Calculated properties

* non-crystalline In–Ga–Zn oxide with [In]:[Ga]:[Zn] = 1:2:1, In atom (with a share of the trapped electrons; neighbours O at 2.07, 2.11, 2.20, 2.23 and 2.32 Å; nearest metal In at 2.76 Å; 2.04 Å from the defect) at an O vacancy (charge 0; the missing O was bonded to 3 In; nearest metals In at 1.8 Å, In at 2.0 Å, In at 2.6 Å, Ga at 3.4 Å and Ga at 4.0 Å): DFT (r2SCAN) (remark: such values missed their lab check, which had only other elements; a learned potential made the glass; includes a lasting rearrangement of the glass) quadrupole coupling C_Q of ¹¹⁵In 214 MHz, field-gradient asymmetry η 0.65
* low-density a-InGaZnO4 model with ρ = 5.24 g·cm⁻³, In atom (bonded to 4 O; to 5 O without the defect; 2.50 Å from the defect) at an O vacancy (charge 0; the missing O was bonded to 2 In and 1 Zn; nearest metals In at 1.8 Å, Zn at 2.1 Å, In at 2.5 Å, Ga at 3.1 Å and Ga at 3.6 Å): DFT (r2SCAN) (remark: such values missed their lab check, which had only other elements; a learned potential made the glass) quadrupole coupling C_Q of ¹¹⁵In -269 MHz, field-gradient asymmetry η 0.41
* non-crystalline In–Ga–Zn oxide with [In]:[Ga]:[Zn] = 5:1:3, In atom (bonded to 6 O at 2.03 to 2.50 Å), quenched sample no. 2, free of defects: DFT (r2SCAN) (remark: such values missed their lab check, which had only other elements; a learned potential made the glass) quadrupole coupling C_Q of ¹¹⁵In -336 MHz, field-gradient asymmetry η 0.67
* amorphous InZnO_x (In/Zn = 5/1), In atom (bonded to 6 O; 3.18 Å from the defect) at interstitial H (charge -1; as a hydroxyl; nearest metals Zn at 2.1 Å, In at 2.5 Å, In at 2.5 Å, In at 2.6 Å and In at 3.2 Å): LAK on r2SCAN geometries (remark: such values missed their lab check, which had only other elements; a learned potential made the glass; it may ionize in a larger cell; metals trap two of the electrons, and in HSE06 such forms are almost never as stable as charge +1) quadrupole coupling C_Q of ¹¹⁵In -130 MHz
* In2O3 (amorphous), In atom (bonded to 5 O; 3.95 Å from the defect) at an O vacancy (charge +2; the missing O was bonded to 4 In; nearest metals In at 2.2 Å, In at 2.4 Å, In at 2.4 Å, In at 2.7 Å and In at 4.0 Å): HSE06 on r2SCAN geometries (remark: such values missed their lab check, which had only other elements; a learned potential made the glass; the sign means little, as η is near 1) quadrupole coupling C_Q of ¹¹⁵In 140 MHz
* amorphous In-Ga oxide (In:Ga = 1:1), In atom (bonded to 7 O at 2.12 to 2.56 Å), defect-free, quenched sample 1: DFT (r2SCAN) (remark: such values missed their lab check, which had only other elements; a learned potential made the glass) quadrupole coupling C_Q of ¹¹⁵In 112 MHz, field-gradient asymmetry η 0.83
* amorphous In-Ga oxide (In:Ga = 3:1), In atom (bonded to 5 O; 3.53 Å from the defect) at interstitial H (charge +1; as a hydroxyl; nearest metals In at 2.8 Å, Ga at 2.9 Å, In at 2.9 Å, In at 3.1 Å and In at 3.1 Å): LAK on r2SCAN geometries (remark: such values missed their lab check, which had only other elements; a learned potential made the glass; includes a lasting rearrangement of the glass) quadrupole coupling C_Q of ¹¹⁵In 99 MHz
* non-crystalline In–Ga–Zn oxide with [In]:[Ga]:[Zn] = 3:1:2, In atom (bonded to 5 O at 2.01 to 2.15 Å), quenched sample no. 1, free of defects: r2SCAN with semicore states (remark: such values missed their lab check, which had only other elements; a learned potential made the glass) quadrupole coupling C_Q of ¹¹⁵In 142 MHz
* non-crystalline In–Ga–Zn oxide with [In]:[Ga]:[Zn] = 4:2:3, In atom (bonded to 6 O; to 5 O without the defect; 3.79 Å from the defect) at an O vacancy (charge 0; the missing O was bonded to 1 In, 1 Ga and 1 Zn; nearest metals Ga at 1.5 Å, In at 1.7 Å, Zn at 2.3 Å, In at 3.2 Å and Zn at 3.4 Å): DFT (r2SCAN) (remark: such values missed their lab check, which had only other elements; a learned potential made the glass) quadrupole coupling C_Q of ¹¹⁵In 186 MHz, field-gradient asymmetry η 0.84
* non-crystalline In–Ga–Zn oxide with [In]:[Ga]:[Zn] = 4:1:1, In atom (bonded to 6 O; 2.89 Å from the defect) at interstitial H (charge -1; as H on metal; nearest metals In at 1.8 Å, In at 2.0 Å, In at 2.9 Å, In at 3.0 Å and Ga at 3.0 Å): HSE06 on r2SCAN geometries (remark: such values missed their lab check, which had only other elements; a learned potential made the glass; usually not the lowest form at this charge) quadrupole coupling C_Q of ¹¹⁵In -186 MHz
* non-crystalline In–Ga–Zn oxide with [In]:[Ga]:[Zn] = 3:2:1, In atom (bonded to 6 O at 2.05 to 2.44 Å), quenched sample no. 2, free of defects: r2SCAN with semicore states (remark: such values missed their lab check, which had only other elements; a learned potential made the glass; the sign means little, as η is near 1) quadrupole coupling C_Q of ¹¹⁵In 348 MHz
* non-crystalline In–Ga–Zn oxide with [In]:[Ga]:[Zn] = 2:2:1, In atom (bonded to 4 O at 2.00 to 2.10 Å), quenched sample no. 4, free of defects: r2SCAN with semicore states (remark: such values missed their lab check, which had only other elements; a learned potential made the glass) quadrupole coupling C_Q of ¹¹⁵In -360 MHz
* amorphous InZnO_x (In/Zn = 1/1), In atom (bonded to 5 O; to 6 O without the defect; 2.38 Å from the defect) at an O vacancy holding one H (charge +1; as H on metal; the missing O was bonded to 4 In; nearest metals In at 2.1 Å, In at 2.1 Å, In at 2.4 Å, In at 2.5 Å and In at 3.6 Å): DFT (r2SCAN) (remark: such values missed their lab check, which had only other elements; a learned potential made the glass) quadrupole coupling C_Q of ¹¹⁵In 250 MHz, field-gradient asymmetry η 0.87
* amorphous In-Ga-Zn oxide (In:Ga:Zn = 10:1:1), In atom (bonded to 6 O; 3.35 Å from the defect) at an O vacancy (charge +2; the missing O was bonded to 2 In and 1 Zn; nearest metals In at 2.1 Å, Zn at 2.2 Å, In at 2.6 Å, In at 3.3 Å and In at 3.4 Å): LAK on r2SCAN geometries (remark: such values missed their lab check, which had only other elements; a learned potential made the glass) quadrupole coupling C_Q of ¹¹⁵In 146 MHz
* amorphous In-Ga-Zn oxide (In:Ga:Zn = 3:1:1), In atom (bonded to 5 O at 2.06 to 2.17 Å), defect-free, quenched sample 4: HSE06 on r2SCAN geometries (remark: such values missed their lab check, which had only other elements; a learned potential made the glass) quadrupole coupling C_Q of ¹¹⁵In 137 MHz
* non-crystalline In–Ga–Zn oxide with [In]:[Ga]:[Zn] = 2:1:1, In atom (bonded to 6 O at 2.07 to 2.33 Å), quenched sample no. 2, free of defects: HSE06 on r2SCAN geometries (remark: such values missed their lab check, which had only other elements; a learned potential made the glass) quadrupole coupling C_Q of ¹¹⁵In 208 MHz